Relaxed structures from a DFT study of P on N's site at the perfect basal screw dislocation in GaN (P63mc)

They can include metastable forms and reference structures, such as a clean host or a free molecule. Learned potentials proposed many of the starting structures, and made any amorphous part.

The defect in the dipole's cell (Ga288N287P, charge +2), relaxed in r2SCAN:
576
Lattice="16.6421 -15.5336 1.5917 16.5744 15.5336 -1.592 0 0 12.7345" pbc="T T T"
N 23.272 7.449 -0.664
Ga 23.266 5.511 -0.551
Ga 10.367 8.074 -0.638
N 12.207 7.454 -0.484
Ga 21.43 8.098 -0.504
N 21.437 10.046 -0.489
Ga 12.215 10.669 -0.501
N 21.43 4.877 -0.384
Ga 12.221 5.498 -0.421
N 17.742 7.459 -0.404
Ga 15.903 8.091 -0.402
N 15.902 10.044 -0.411
Ga 17.745 10.68 -0.398
N 15.908 4.866 -0.313
Ga 17.742 5.509 -0.317
N 17.734 12.63 -0.327
Ga 15.901 13.265 -0.307
N 12.204 2.267 -0.185
Ga 21.352 2.935 -0.197
N 17.724 2.275 -0.128
Ga 15.889 2.916 -0.143
N 15.923 -0.315 0.138
Ga 17.747 0.329 0.114
N 21.421 -0.328 0.207
Ga 12.237 0.321 0.182
N 3.865 2.273 0.206
N 17.762 -2.902 0.321
Ga 15.922 -2.264 0.3
Ga 23.208 0.338 0.295
Ga 29.822 2.956 0.257
N 12.242 -2.914 0.394
Ga 21.442 -2.281 0.413
N 10.427 -0.32 0.38
Ga 12.241 -4.858 0.496
Ga 10.41 -2.263 0.538
N 25.992 2.288 0.481
Ga 23.292 -4.857 0.646
N 23.293 -2.896 0.608
Ga 7.611 2.899 0.555
N 7.614 4.851 0.604
N 10.402 -5.496 0.665
Ga 26.038 5.55 0.709
N 27.013 -5.495 0.917
Ga 6.701 -4.842 0.947
N 9.429 7.441 0.935
Ga 24.195 8.109 0.91
N 6.691 -2.89 0.97
Ga 27.031 -2.262 1.027
N 24.218 4.875 1.029
Ga 9.443 5.484 0.957
Ga 24.196 2.936 1.135
N 20.504 7.465 1.105
Ga 13.14 8.083 1.115
N 13.141 10.036 1.09
Ga 20.507 10.683 1.119
N 28.852 -2.911 1.178
Ga 4.855 -2.269 1.177
N 27.04 -0.318 1.165
N 9.393 2.251 1.24
N 13.15 4.862 1.194
Ga 20.496 5.522 1.209
N 14.979 7.455 1.189
Ga 18.663 8.097 1.182
N 18.667 10.046 1.185
Ga 14.983 10.672 1.183
Ga 6.646 0.35 1.318
N 18.665 4.873 1.283
Ga 14.984 5.502 1.265
N 14.976 12.623 1.267
Ga 18.663 13.266 1.274
N 4.838 -0.319 1.39
N 32.535 -0.32 1.444
Ga 28.852 0.342 1.402
N 20.451 2.272 1.42
Ga 13.134 2.913 1.397
Ga 18.628 2.924 1.45
Ga 1.155 0.327 1.476
N 14.968 2.273 1.464
N 15.039 -13.262 1.742
N 18.671 -0.318 1.733
Ga 14.993 0.325 1.712
Ga 18.689 -12.612 1.752
N 13.171 -0.318 1.79
Ga 20.485 0.335 1.752
N 28.818 2.281 1.793
Ga 4.8 2.922 1.836
N 18.699 -10.662 1.913
Ga 15.04 -10.008 1.936
N 15.004 -2.903 1.907
Ga 18.678 -2.269 1.906
N 13.2 -10.643 2.019
Ga 20.536 -10.025 1.995
N 15.013 -8.066 2
Ga 18.692 -7.439 2.007
N 18.69 -5.489 1.997
Ga 15.007 -4.849 1.998
N 20.52 -2.907 2.002
Ga 13.165 -2.266 1.958
N 24.292 -0.305 1.996
Ga 9.444 0.321 1.963
N 6.594 2.243 2.021
Ga 26.999 2.94 2.05
N 20.531 -8.075 2.088
Ga 13.176 -7.424 2.079
N 13.17 -5.484 2.086
Ga 20.526 -4.861 2.064
N 24.24 -5.498 2.248
N 9.462 -2.901 2.172
Ga 24.238 -2.262 2.206
N 27.002 4.874 2.233
Ga 6.662 5.48 2.184
N 9.46 -8.055 2.268
Ga 24.232 -7.459 2.288
Ga 9.471 -4.847 2.27
N 7.631 -5.48 2.522
Ga 26.074 -4.866 2.495
N 23.267 7.456 2.523
Ga 10.369 8.069 2.537
N 26.067 -2.907 2.557
Ga 7.639 -2.252 2.553
N 10.39 4.852 2.589
Ga 23.262 5.511 2.627
N 12.209 7.449 2.698
Ga 21.429 8.102 2.684
N 21.435 10.05 2.697
Ga 12.216 10.657 2.676
N 3.923 -2.901 2.768
Ga 29.789 -2.273 2.803
N 7.685 -0.309 2.762
Ga 26.049 0.324 2.778
N 23.194 2.25 2.8
Ga 10.378 2.906 2.829
N 21.429 4.878 2.798
Ga 12.222 5.495 2.761
N 17.743 7.459 2.781
Ga 15.904 8.088 2.781
N 15.905 10.039 2.772
Ga 17.746 10.678 2.785
N 15.907 4.866 2.871
Ga 17.741 5.51 2.869
N 17.74 12.628 2.858
Ga 15.908 13.262 2.874
N 2.079 -0.318 3.043
N 29.79 -0.322 2.961
Ga 3.906 0.337 3.03
N 12.204 2.266 3
Ga 15.886 2.916 3.043
Ga 21.389 2.931 2.965
Ga 31.621 0.324 3.056
N 17.717 2.275 3.06
N 17.775 -13.263 3.325
Ga 15.96 -12.612 3.345
N 15.918 -0.316 3.323
Ga 17.741 0.328 3.298
N 21.441 -0.324 3.381
Ga 12.237 0.321 3.367
Ga 23.24 0.35 3.441
N 3.87 2.272 3.391
Ga 29.77 2.923 3.39
N 15.949 -10.665 3.51
Ga 17.785 -10.022 3.514
N 17.759 -2.904 3.503
Ga 15.92 -2.264 3.484
N 21.463 -10.66 3.588
Ga 12.264 -10.006 3.632
N 17.771 -8.074 3.593
Ga 15.935 -7.433 3.592
N 15.929 -5.487 3.591
Ga 17.765 -4.853 3.58
N 12.243 -2.908 3.579
Ga 21.448 -2.278 3.589
N 10.427 -0.319 3.565
N 25.991 2.235 3.576
N 12.24 -8.066 3.675
Ga 21.46 -7.452 3.693
N 21.463 -5.496 3.669
Ga 12.243 -4.85 3.684
Ga 10.41 -2.262 3.723
Ga 7.611 2.9 3.739
Ga 10.402 -7.423 3.842
Ga 23.297 -4.863 3.814
N 23.291 -2.902 3.78
N 7.613 4.852 3.788
N 23.298 -8.098 3.856
N 10.403 -5.482 3.854
Ga 26.049 5.514 3.859
N 27.017 -5.509 4.088
Ga 6.699 -4.837 4.136
Ga 9.443 5.481 4.14
N 9.431 7.439 4.117
Ga 24.2 8.101 4.092
N 6.689 -2.887 4.156
Ga 27.025 -2.288 4.183
N 24.223 4.856 4.201
N 27.053 -0.341 4.322
Ga 24.211 2.912 4.263
N 20.504 7.462 4.289
Ga 13.143 8.075 4.294
N 13.145 10.027 4.272
Ga 20.507 10.683 4.305
N 28.855 -2.924 4.363
Ga 4.854 -2.268 4.363
N 9.393 2.253 4.425
N 13.15 4.862 4.378
Ga 14.986 5.5 4.45
Ga 20.499 5.517 4.39
N 14.981 7.452 4.374
Ga 18.664 8.096 4.367
N 18.666 10.045 4.371
Ga 14.987 10.667 4.364
N 14.985 12.618 4.45
Ga 6.644 0.35 4.503
N 18.667 4.871 4.467
Ga 18.661 13.267 4.461
N 4.836 -0.318 4.577
N 32.544 -0.322 4.627
Ga 28.865 0.312 4.569
N 14.967 2.273 4.65
N 20.467 2.271 4.589
Ga 13.134 2.912 4.582
Ga 18.639 2.922 4.628
Ga 1.159 0.327 4.659
N 15.017 -13.263 4.909
Ga 18.697 -12.613 4.937
N 18.674 -0.319 4.912
Ga 14.993 0.325 4.898
Ga 20.489 0.334 4.921
N 13.171 -0.317 4.976
N 28.825 2.255 4.958
Ga 4.799 2.922 5.023
N 18.702 -10.663 5.098
Ga 15.027 -10.021 5.114
N 15.004 -2.904 5.093
Ga 13.166 -2.265 5.145
Ga 18.677 -2.27 5.085
Ga 9.443 0.322 5.148
Ga 27.008 2.921 5.121
N 13.19 -10.669 5.189
Ga 20.538 -10.027 5.179
N 15.009 -8.075 5.182
Ga 18.692 -7.441 5.191
N 18.689 -5.491 5.18
Ga 15.006 -4.851 5.182
Ga 20.525 -4.866 5.242
N 20.516 -2.912 5.175
N 24.288 -0.326 5.165
N 6.593 2.244 5.207
N 20.531 -8.078 5.27
Ga 13.172 -7.433 5.259
N 13.169 -5.49 5.269
N 9.463 -8.078 5.444
N 24.235 -5.515 5.423
N 9.46 -2.898 5.358
Ga 24.234 -2.279 5.373
N 27.005 4.851 5.396
Ga 6.662 5.48 5.369
Ga 24.231 -7.472 5.465
Ga 9.47 -4.844 5.458
N 7.633 -5.484 5.706
Ga 26.068 -4.894 5.653
N 26.058 -2.941 5.719
Ga 7.638 -2.25 5.739
N 23.271 7.443 5.704
Ga 10.369 8.064 5.717
N 10.389 4.856 5.775
Ga 23.27 5.496 5.799
N 7.684 -0.307 5.947
Ga 26.049 0.319 5.864
Ga 12.222 5.495 5.945
N 12.21 7.451 5.881
Ga 21.433 8.096 5.866
N 21.437 10.045 5.88
Ga 12.228 10.641 5.856
N 3.922 -2.9 5.955
Ga 29.8 -2.286 5.974
N 23.199 2.233 5.972
Ga 10.377 2.909 6.015
N 21.434 4.872 5.98
N 17.743 7.457 5.966
Ga 15.904 8.088 5.966
N 15.904 10.04 5.959
Ga 17.745 10.679 5.97
N 17.734 12.63 6.046
N 29.802 -0.336 6.144
Ga 21.394 2.926 6.139
N 15.909 4.865 6.056
Ga 17.744 5.508 6.052
Ga 15.901 13.263 6.062
N 2.074 -0.317 6.232
Ga 3.902 0.338 6.217
Ga 31.629 0.32 6.233
N 12.203 2.269 6.185
N 17.725 2.273 6.24
Ga 15.891 2.915 6.226
N 17.773 -13.262 6.502
Ga 15.954 -12.614 6.51
N 15.924 -0.316 6.507
Ga 17.749 0.327 6.482
Ga 29.8 2.918 6.533
N 21.426 -0.335 6.556
Ga 12.236 0.322 6.552
Ga 23.215 0.333 6.582
N 3.864 2.273 6.575
N 15.944 -10.668 6.689
Ga 17.781 -10.024 6.695
N 17.763 -2.904 6.688
Ga 15.922 -2.265 6.669
N 10.427 -0.319 6.75
N 26.011 2.218 6.678
N 21.463 -10.66 6.774
Ga 12.263 -10.022 6.802
N 17.77 -8.076 6.777
Ga 15.932 -7.437 6.773
N 15.929 -5.49 6.775
Ga 17.766 -4.854 6.764
N 12.242 -2.913 6.763
Ga 21.433 -2.288 6.763
N 12.24 -8.079 6.856
Ga 21.454 -7.458 6.876
N 21.451 -5.505 6.852
Ga 12.241 -4.857 6.867
N 23.27 -2.939 6.935
Ga 10.41 -2.262 6.908
Ga 7.611 2.902 6.924
N 23.298 -8.095 7.042
Ga 10.401 -7.441 7.02
N 10.402 -5.495 7.036
Ga 23.284 -4.891 6.981
N 7.614 4.856 6.974
Ga 26.053 5.488 7.028
N 27.016 -5.504 7.269
Ga 6.701 -4.843 7.32
N 6.69 -2.891 7.341
Ga 27.052 -2.363 7.293
Ga 9.443 5.489 7.326
N 9.43 7.455 7.304
Ga 24.204 8.086 7.274
N 27.087 -0.419 7.401
Ga 24.226 2.899 7.421
N 24.228 4.839 7.38
N 28.871 -2.942 7.544
Ga 4.855 -2.269 7.547
N 20.506 7.458 7.473
Ga 13.144 8.072 7.48
N 13.145 10.028 7.46
Ga 14.987 10.673 7.549
Ga 20.508 10.68 7.488
N 9.393 2.254 7.61
N 13.149 4.866 7.564
Ga 14.987 5.5 7.634
Ga 20.505 5.513 7.572
N 14.981 7.453 7.558
Ga 18.666 8.095 7.551
N 18.667 10.045 7.555
N 14.966 12.628 7.638
Ga 18.662 13.267 7.645
Ga 28.881 0.301 7.739
Ga 6.645 0.351 7.686
N 18.671 4.869 7.651
N 4.837 -0.319 7.76
N 32.526 -0.32 7.824
Ga 1.149 0.327 7.849
N 14.968 2.274 7.832
N 20.473 2.265 7.767
Ga 13.135 2.915 7.766
Ga 18.643 2.92 7.809
N 15.036 -13.269 8.081
Ga 18.686 -12.615 8.121
N 18.683 -0.319 8.099
Ga 14.995 0.325 8.081
Ga 20.502 0.329 8.111
N 28.904 2.237 8.113
N 13.172 -0.318 8.158
Ga 4.797 2.923 8.206
Ga 27.115 2.866 8.163
N 18.698 -10.665 8.281
Ga 15.026 -10.023 8.295
N 15.004 -2.906 8.276
Ga 13.166 -2.266 8.327
Ga 18.681 -2.269 8.272
N 24.172 -0.412 8.319
Ga 9.443 0.323 8.332
N 13.188 -10.677 8.365
Ga 20.535 -10.028 8.364
N 15.008 -8.078 8.366
Ga 13.169 -7.44 8.439
Ga 18.691 -7.441 8.375
N 18.691 -5.49 8.365
Ga 15.005 -4.854 8.364
Ga 20.528 -4.864 8.43
N 20.526 -2.908 8.368
N 6.592 2.245 8.389
N 20.53 -8.078 8.457
N 13.168 -5.496 8.452
N 9.461 -2.904 8.541
Ga 24.149 -2.356 8.545
N 9.467 -8.101 8.626
N 24.222 -5.499 8.615
Ga 9.47 -4.851 8.64
N 26.997 4.789 8.57
Ga 6.661 5.482 8.555
Ga 24.224 -7.468 8.653
Ga 26.056 -4.921 8.825
Ga 25.956 -0.076 8.836
N 7.634 -5.497 8.889
N 26.045 -2.899 8.878
Ga 7.639 -2.252 8.921
N 23.276 7.427 8.889
Ga 10.364 8.079 8.909
N 10.389 4.859 8.958
Ga 23.279 5.477 8.985
Ga 21.437 8.09 9.049
Ga 12.238 10.629 9.046
N 3.922 -2.903 9.138
N 7.685 -0.309 9.129
Ga 12.22 5.501 9.13
N 12.204 7.463 9.067
N 17.742 7.458 9.148
N 15.901 10.044 9.143
N 21.44 10.04 9.063
Ga 29.785 -2.267 9.159
N 23.215 2.242 9.177
Ga 10.378 2.911 9.198
N 15.91 4.866 9.239
N 21.438 4.868 9.165
Ga 17.744 5.508 9.234
Ga 15.903 8.091 9.15
Ga 17.744 10.68 9.154
N 17.731 12.631 9.227
Ga 15.899 13.269 9.245
Ga 21.39 2.923 9.316
N 2.075 -0.317 9.414
N 29.743 -0.317 9.364
Ga 3.903 0.338 9.399
Ga 31.603 0.327 9.429
N 12.203 2.269 9.367
N 17.726 2.274 9.422
Ga 15.892 2.916 9.409
N 17.761 -13.262 9.691
Ga 15.939 -12.616 9.701
N 15.924 -0.316 9.689
Ga 12.237 0.322 9.734
Ga 17.749 0.327 9.664
N 21.447 -0.323 9.756
Ga 23.254 0.342 9.822
N 3.863 2.273 9.758
Ga 29.768 2.955 9.757
N 15.94 -10.669 9.873
Ga 17.778 -10.025 9.878
Ga 17.766 -4.853 9.948
N 12.241 -2.914 9.945
N 17.764 -2.903 9.872
Ga 15.922 -2.265 9.851
N 10.427 -0.32 9.932
N 21.463 -10.659 9.958
Ga 12.258 -10.028 9.98
N 12.236 -8.087 10.038
N 17.769 -8.076 9.96
Ga 15.933 -7.435 9.955
N 15.93 -5.489 9.957
N 21.459 -5.497 10.04
Ga 12.24 -4.857 10.047
Ga 21.436 -2.275 9.964
Ga 21.456 -7.453 10.062
Ga 10.41 -2.263 10.09
P 26.161 1.896 10.084
Ga 7.611 2.903 10.107
N 23.298 -8.091 10.229
Ga 10.398 -7.447 10.2
N 10.402 -5.501 10.218
Ga 23.288 -4.873 10.199
N 23.284 -2.912 10.17
N 7.614 4.856 10.156
Ga 26.06 5.469 10.219
N 27.005 -5.461 10.464
Ga 6.703 -4.846 10.501
N 6.691 -2.894 10.523
Ga 26.994 -2.623 10.512
Ga 9.443 5.489 10.509
N 9.43 7.454 10.486
Ga 24.207 8.086 10.454
N 26.895 0.306 10.633
N 24.228 4.816 10.585
N 13.141 10.039 10.648
N 28.843 -2.906 10.724
Ga 4.856 -2.27 10.729
N 13.149 4.866 10.745
N 14.978 7.456 10.74
N 20.505 7.458 10.654
Ga 13.141 8.08 10.67
Ga 18.665 8.095 10.733
N 18.667 10.045 10.737
Ga 14.984 10.678 10.735
Ga 20.508 10.68 10.669
N 9.393 2.253 10.791
Ga 24.035 2.892 10.785
N 18.669 4.87 10.833
Ga 14.985 5.502 10.816
Ga 20.502 5.514 10.755
N 14.961 12.633 10.815
Ga 18.662 13.267 10.826
N 4.837 -0.32 10.942
Ga 6.645 0.351 10.868
Ga 13.135 2.915 10.948
N 32.528 -0.314 11
Ga 1.151 0.329 11.029
Ga 28.872 0.438 10.96
N 14.968 2.274 11.014
N 20.474 2.274 10.958
Ga 18.64 2.922 10.992
N 15.005 -13.26 11.282
Ga 18.686 -12.612 11.303
N 13.172 -0.319 11.341
N 18.679 -0.317 11.281
Ga 14.995 0.325 11.263
Ga 20.496 0.336 11.295
N 28.885 2.349 11.399
Ga 4.798 2.923 11.388
N 18.698 -10.663 11.464
Ga 15.03 -10.015 11.477
Ga 20.535 -10.025 11.548
N 15.01 -8.071 11.548
N 18.69 -5.49 11.548
Ga 15.006 -4.85 11.547
N 15.004 -2.904 11.458
Ga 13.165 -2.267 11.509
Ga 18.679 -2.267 11.457
Ga 9.443 0.322 11.514
N 13.184 -10.648 11.552
N 20.53 -8.075 11.641
Ga 13.173 -7.431 11.616
Ga 18.691 -7.44 11.558
N 13.169 -5.49 11.631
Ga 20.526 -4.862 11.616
N 20.521 -2.907 11.554
N 24.277 -0.307 11.586
N 6.592 2.244 11.571
N 9.461 -2.903 11.723
Ga 6.662 5.482 11.738
N 9.468 -8.114 11.805
Ga 24.227 -7.464 11.842
N 24.233 -5.498 11.809
Ga 9.471 -4.85 11.821
Ga 24.217 -2.25 11.765
Ga 27.121 3.083 11.814
N 27.021 4.959 11.819
N 7.636 -5.497 12.071
Ga 26.056 -4.896 12.072
N 26.061 -2.88 12.112
Ga 7.64 -2.252 12.103
N 10.39 4.856 12.139
N 3.922 -2.902 12.319
N 7.685 -0.309 12.311
Ga 29.778 -2.251 12.361
N 23.154 2.246 12.426
Ga 10.378 2.909 12.38
N 29.757 -0.301 12.509
Ga 25.963 0.395 12.454
N 2.076 -0.317 12.594
Ga 3.904 0.338 12.581
Ga 31.615 0.329 12.61
N 17.763 -13.26 12.873
Ga 15.942 -12.61 12.886
N 15.939 -10.663 13.057
N 21.463 -10.659 13.14
Ga 17.779 -10.023 13.062
N 17.769 -8.074 13.144
Ga 15.933 -7.431 13.14
N 15.929 -5.486 13.141
Ga 17.766 -4.852 13.131
Ga 12.298 -9.979 13.182
N 12.251 -8.051 13.224
Ga 21.459 -7.449 13.246
N 21.462 -5.492 13.222
N 23.298 -8.093 13.412
Ga 10.4 -7.443 13.382
